Calculated properties

## YSc₂In₂N₅ [I4/mmm]
PET-OMAD-S (machine-learned potential) results
elastic stiffness constant C44: 107.0 GPa
ν (Hill average): 0.234
vL (polycrystal): 7.152 km s⁻¹
transverse sound velocity vt of the polycrystalline aggregate: 4.215 km s⁻¹
Debye temperature (elastic): 600.4 K

## Pd₄P(001) slab [I4₁/a], 5.6 Å slab
r2SCAN+SOC results
remark: doubtful: it includes the strain energy of another functional's geometry
E_surf: 1.55 J m-2

## Mo₅Ru₈Co [Cm], lead substitutional on molybdenum (next to 8 Mo and 4 Ru), sublattice concentration 1/15
PBEsol results
density of states N(E) averaged over approximately EF ± 0.4 eV: 0.969 states/eV per atom

## YGaN₂(112̄0) slab [P3m1], 3.5 Å slab
HSEsol results
calculated band-gap energy: 2.59 eV

## CrGe2 [Pnma], (001) surface, 8.2 Å film
HSE12 results
remark: doubtful
work function: 4.13 eV

## BaAuZn₂Ga [I4mm], calcium substitutional on barium, sublattice concentration 1/5
PBEsol results
unit-cell edge length a: 4.500 Å
lattice parameter c: 10.40 Å
mean dopant–neighbour distance over the 18 closest atoms: 3.468 Å
ΔV/V (per-atom volumes): -2.070 %

## KLiS [P4/nmm]
TM results
calculated band-gap energy: 3.10 eV

## WMoS₂Se₂, nanosheet
PBEsol results
remark: doubtful
ionization potential: 5.94 eV